atomic O adsorbed on 4H-SiC(0001), with one H on each top Si atom, adsorbate surface density 1.02 × 10¹⁸ m⁻²; HSE06-D3//r²SCAN+rVV10 (remark: not checked against measurements; at best metastable, as a reacted form is lower in r2SCAN+rVV10; a bond of the surface opens); adsorption energy (negative if bound) -3.17 eV; adsorption energy (against half a free O2 molecule) -0.45 eV
pyridine adsorbed on bare Ni(111), coverage 1.20 per nm², intact; r²SCAN+rVV10 (remark: this method missed its lab check); adsorption energy (negative if bound) -1.92 eV
MoH2Cp2 adsorbed on Mo(110) precovered with 1.1 (Cp) per nm², simulation cell of 1.75 nm² in the surface plane; optB88-vdW//rev-vdW-DF2 (remark: the same calculation in rev-vdW-DF2 missed its lab check on clean surfaces; it may split as it lands); adsorption energy (negative if bound) -4.13 eV
BH3 on clean TiN(100), undissociated, 0.86 molecules/nm²; RPBE (remark: the same calculation in r2SCAN+rVV10 missed its lab check; counts from the monomer, though the vapour can be largely dimers); adsorption energy (negative if bound) -1.81 eV
Rh(acac)3 on Rh(211), acac: acetylacetonate; optB88-vdW//rev-vdW-DF2 (remark: the same calculation in rev-vdW-DF2 missed its lab check); adsorption energy (negative if bound) -2.98 eV; formation energy (against Rh(s), CH4(g), H2O(g) and H2(g)) 13.15 eV
Ta(NtBu)(NEt2)3 adsorbed on Si0.5Ge0.5(100)-(2×1), with one H on each dimer atom, undissociated, 0.41 molecules/nm²; RPBE-D3//r²SCAN+rVV10 (remark: not checked against measurements; one random arrangement of the alloy); adsorption energy (negative if bound) -0.77 eV
AlH3(NMe3) adsorbed on Ru(0001), with a quarter layer of O in hcp hollows (2×2), undissociated, 0.99 molecules/nm²; rev-vdW-DF2 (remark: not checked against measurements; at best metastable, as a reacted form is lower in r2SCAN+rVV10); adsorption energy (negative if bound) -1.99 eV
adsorbed B2H6 on Si(111):H with every surface Si site bearing one H, undissociated, 0.87 molecules/nm²; ωB97M-V//r²SCAN+rVV10 (remark: not checked against measurements); adsorption energy (negative if bound) -0.21 eV
MoOCl4 adsorbed on amorphous SiO2 with 4.1 Si-CH3 per nm², coverage 0.69 per nm², intact; rev-vdW-DF2//r²SCAN+rVV10 (remark: not checked against measurements; one small patch, and a learned potential made the glass); adsorption energy (negative if bound) -0.50 eV
CH3NH2 adsorbed on the Si-terminated (112) surface of tetragonal WSi2; rev-vdW-DF2 (remark: this method missed its lab check); adsorption energy (negative if bound) -1.28 eV; formation energy (against CH4(g), NH3(g) and H2(g)) -0.24 eV
HfCl4 on clean MgO(100), undissociated, 0.71 molecules/nm²; ωB97M-V//r²SCAN+rVV10 (remark: not checked against measurements; a bond of the surface opens); adsorption energy (negative if bound) -2.57 eV
MoOBr3/MoSi2(10-11) (hexagonal phase, Si termination); rev-vdW-DF2 (remark: this method missed its lab check; the surface itself rearranges; some starts fell apart, so it may be short-lived); adsorption energy (negative if bound) -3.44 eV; formation energy (against Mo(s), HBr(g), H2O(g) and H2(g)) -4.12 eV
Mo(CO)6 on clean α-MoO3(010), undissociated, 0.77 molecules/nm²; r²SCAN+rVV10 (remark: not checked against measurements); adsorption energy (negative if bound) -0.47 eV
(CH3)3CNH2 adsorbate on TaSi2(10-12), Si-terminated; RPBE//rev-vdW-DF2 (remark: the same calculation in rev-vdW-DF2 missed its lab check); adsorption energy (negative if bound) -0.38 eV; formation energy (against CH4(g), NH3(g) and H2(g)) 2.95 eV
(2,4-dimethylpentadienyl)(ethylcyclopentadienyl)ruthenium adsorbed on hydroxylated monoclinic HfO2(-111), with 2.3 terminal OH and 2.3 bridging OH per nm², undissociated, 0.76 molecules/nm²; r²SCAN+rVV10 (remark: not checked against measurements); adsorption energy (negative if bound) -1.21 eV
acetic acid adsorbed on β-Si3N4(0001) with 6.0 NH2 and 6.0 NH per nm², coverage 0.67 per nm², intact; RPA@PBEsol//r²SCAN+rVV10 (remark: not checked against measurements); adsorption energy (negative if bound) -0.56 eV